Calculated properties

Q: What does DD-RSH-CAM give for a Li-on-Al substitution in InAl₃As₄ (space group P4̄3m, cubic) (ordered phase of the alloy) (remark: this charge state isn't settled)?
A: The shortest Li–Al bond length, q = +4 is 2.65 Å, the lithium displacement from the lattice site in the +4 charge state is 2.46 Å, the shortest Li–As bond length, q = +1 is 2.53 Å and the lithium displacement from the lattice site in the +1 charge state is 0.15 Å.